| Formula | Symmetry | System | Method | Remark | Result |
|---|---|---|---|---|---|
| copper | Fm-3m | diffusion of interstitial carbon, highest-energy TS for 3D migration, C neighbors: 6 Cu | r2SCAN | rough, from a coarse k-mesh | relaxation volume 11.6 Å³ |
| a-InGaZnO4 with 6.9 OH/nm² | - | reaction O-H* + O-GaMe2* → (O)2GaMe* + CH4 (later ligand exchange; following O-H* + GaMe3 → O-GaMe2* + CH4; the grafted Ga is bonded to two O of the surface), 1.16 nm² slab cell | RPBE//r2SCAN+rVV10 | not checked against measurements; one patch of a glass that a learned potential made; other bonds change too | reaction energy (to the separated products) 0.25 eV; reaction energy (to the adsorbed products, before desorption) 0.44 eV; desorption energy of the gaseous product -0.19 eV |
| the gas-phase ion-pair formation e⁻ + Au(C2H4) → Au⁻ + C2H4⁺ + e⁻ | - | - | PBE0-D3(BJ)//ωB97X-D3(BJ) | not checked against measurements | thermochemical threshold energy at 0 K 8.72 eV |
| distorted cubic TaN(100) without adsorbates | - | Al atom (bonded to 3 C, and to N of the surface) of intact adsorbed AlMe3, adsorption density 0.65 nm⁻² | r2SCAN on r2SCAN+rVV10 geometries | the thin slab distorts; the surface is metastable, as it has a lower form | Bader charge of Al (ground state) 2.32 e; Bader charge of Al (with the core hole, counting its charge) 2.38 e; adsorbate's gain of Bader electrons with the core hole (which overstates the charge transfer) 0.50 |
| am-Ga2O3 | - | O vacancy (charge +1; the missing O was bonded to 3 Ga; nearest metals Ga at 1.7 Å, Ga at 2.3 Å, Ga at 3.1 Å, Ga at 3.3 Å and Ga at 3.6 Å) | r2SCAN | not checked against measurements; a learned potential made the glass; this form is never the stable one in HSE06 | standard deviation of the whole ESR pattern from In, Ga and H hyperfine splittings 164.3 mT; standard deviation of the whole ESR pattern from In, Ga and H hyperfine splittings (without the nucleus that adds most) 3.6 mT; participation ratio of the spin (as a share of a cell of about 180 atoms) 0.019 |
| amorphous SiO2 with a surface OH density of 4.1 nm⁻² | - | band of the symmetric C-H stretch of CH3 bonded to O (2 modes per cell) at the reacting site after the step O-H* + SiPh(OMe)3 → O-SiPh(OMe)2* + MeOH, lateral cell size 1.5 nm² | PBEsol | not checked against measurements; one small patch, and a learned potential made the glass; the product may have lower forms; rough, from few k-points | infrared intensity (per cell, summed over both in-plane directions) 67 km/mol |
| an SnS-type monolayer of SnTe | - | at +2% strain along the armchair axis with the other axis held, in a form with the polar displacement turned along the zigzag axis, on the polar form's lattice | r2SCAN | not checked against measurements | energy relative to the polar form 61.59 meV per 4-atom cell |
| [Mn(OH)(H2O)5]2+ cation in aqueous media | - | spin quintet, in an octahedral ligand field | ωB97M-V/SMD//B3LYP-D4 with no outer waters | - | HOMO energy -11.043 eV; LUMO energy (may be a diffuse state) -1.536 eV; continuum solvation energy -946.3 kJ/mol; dipole moment (about the center of mass) 6.95 D |
| gas-phase electron-impact dissociative ionization GaOCl + e⁻ → O⁺ + GaCl + 2e⁻ | - | - | CCSD(T)//ωB97X-D3(BJ) | not checked against measurements | thermochemical threshold energy at 0 K 16.66 eV |
| gaseous SiClI2 | - | name: chlorodiiodosilyl radical | PBE0-D3(BJ)//ωB97X-D3(BJ) | - | adiabatic ionization energy 7.47 eV |
| SiHCl(ads) → SiH(ads) + Cl(ads) on Si-terminated CoSi2(111) | - | - | rev-vdW-DF2 | not checked against measurements | reaction energy (each species adsorbed separately) 0.06 eV |
| diamond cubic silicon | - | nitrogen at a substitutional site paired with nickel at an interstitial site, charge +1, atom: Si with 1 N at 1.93 Å, 3 Si at 2.36 to 2.45 Å and 1 Ni at 2.42 Å, 1.9 Å from the defect | HSE06 ΔSCF on r2SCAN geometries | such values missed their lab check; one k-point can split like atoms by about 0.3 eV; the frozen core may make Si's shifts 10 to 20% too large | core-level Si 2p binding-energy shift (relative to the perfect crystal) 1.37 eV |
| rutile TiO2 | P42/mnm | Cu on Ti's site, charge +2, spin 5/2, about C1 symmetry, nucleus: O with 3 Ti at 1.91 to 2.03 Å, 3.51 Å from the atom with the most spin, mean of 2 alike | PBEsol on HSE06 geometries | a lower, rearranged state exists; not a gapped ground state in this method | isotropic ¹⁷O hyperfine coupling a -0.60 MHz; axial ¹⁷O hyperfine coupling b (A∥ = a + 2b) -1.35 MHz; net spin on the atom (in its Voronoi cell) 0.051 electrons |
| MoOI4* → MoI4* + O* on the Si-terminated tetragonal MoSi2(112) surface | - | - | harmonic transition-state theory on r2SCAN+rVV10//rev-vdW-DF2 | the same calculation in rev-vdW-DF2 missed its lab check on barriers; an earlier saddle may be higher | log10 of the backward rate constant in s⁻¹ (300 °C, per site at unit coverages) 8.0; log10 of the reaction probability per collision from the gas (300 °C) 0.0 |
| SrIn2 intermetallic | P6_3/mmc | cell and coordinates from the r²SCAN meta-GGA | LAK + Boltzmann transport with a constant mean free path | the same calculation in r2SCAN missed its lab check; the mean Hall coefficient's sign depends on the scattering that is assumed; may not be converged; so anisotropic that a polycrystal's value can lie far from the mean | ordinary weak-field Hall coefficient at 295 K (negative if electron-like) (field along a) -16.9 ×10⁻¹⁰ m³/C; ordinary weak-field Hall coefficient at 295 K (negative if electron-like) (field along c) -30.4 ×10⁻¹⁰ m³/C; ordinary weak-field Hall coefficient at 295 K (negative if electron-like) (averaged over directions) -21.4 ×10⁻¹⁰ m³/C |
| single Mo adatom at a close-packed step of Rh(100) | - | - | transition-state theory on PBEsol | the same calculation in r2SCAN+rVV10 missed its lab check on barriers; the prefactor is assumed, and may be tenfold off | rate per path of descending the step by exchange (25 °C) 220 s⁻¹; rate per path of descending the step by exchange (100 °C) 24000 s⁻¹; rate per path of descending the step by exchange (250 °C) 4.9e+06 s⁻¹; rate per path of descending the step by exchange (400 °C) 9.3e+07 s⁻¹ |
| dissociation step Mo(NH3)(CO)3(ad) → Mo(NH3)(CO)2(ad) + CO(ad) on β-Mo2N(001) with mixed Mo/N termination | - | - | RPBE//rev-vdW-DF2 | this method puts whole depositions too far uphill; the surface itself rearranges | reaction energy (each species adsorbed separately) -0.55 eV |
| clean W(110) | - | reaction [C5H14NSi]* + HfCl4 → Cl* + [C5H14NSi]HfCl3* at a full inhibitor layer of (dimethylamino)trimethylsilane (bound by SiMe3(NMe2) → SiC5H14N* + ½ H2; 2.0 per nm²), lateral cell area: 1.48 nm² | r2SCAN+rVV10 | not checked against measurements | reaction energy (from the separated reactants to the adsorbed products) -1.75 eV |
| wurtzite aluminum nitride | - | zinc at an interstitial site, charge-neutral | PBEsol (partly with r2SCAN force constants) + T-matrix | not checked against measurements | resonant phonon-scattering frequency 2.5 THz |
| Ir(111) with 3.9×10¹⁴ F/cm² on its terrace | - | etch step *IrF + *F → IrF2(g) (the Ir is an adatom, and takes F from the terrace), lateral cell area of 1.02 nm² | r2SCAN+rVV10 | not checked against measurements; the product is barely a minimum | reaction energy (to the adsorbed products, before desorption) 0.62 eV |
| Pca2₁ HfO2 with Al on 3.12% and Ta on 3.12% of the cation sites | - | stress-free cell, one SQS of composition Hf30AlTaO64, uniform +P to -P reversal, polar ↔ spacer layers | r2SCAN | not checked against measurements | switching barrier 40.8 meV per formula unit; energy of the reversed state relative to the start, with the dopants left in place -2.0 meV per formula unit; spontaneous polarization (half the charge switched along c) 49.4 μC/cm² |
| fluorinated bixbyite In2O3(111), with 3.4 F per nm² | - | ligand transfer F* + SiCl2(CH3)2 → Cl* + SiFCl(CH3)2, which hands Cl to a top In atom (originally bonded to 3 O and 3 F), 1.78 nm² cell | RPBE//r2SCAN+rVV10 | not checked against measurements | adsorption energy before reaction (negative if bound) 0.37 eV; reaction energy (from the separated reactants to the separated products) -0.59 eV; reaction energy (from the separated reactants to the adsorbed products, before desorption) -0.31 eV; desorption energy of the gaseous product -0.29 eV |
| the gas-phase ion-pair formation e⁻ + SiH3(iBu) → SiH2(iBu)⁺ + H⁻ + e⁻ | - | - | r2SCAN-D4//ωB97X-D3(BJ) | not checked against measurements | thermochemical threshold energy at 0 K 9.86 eV |
| cubic gallium arsenide | - | chlorine on the arsenic site | r2SCAN | - | Bader charge of the Cl atom (defect charge +2) -0.66 e; Bader charge of the Cl atom (defect charge 0) -0.69 e |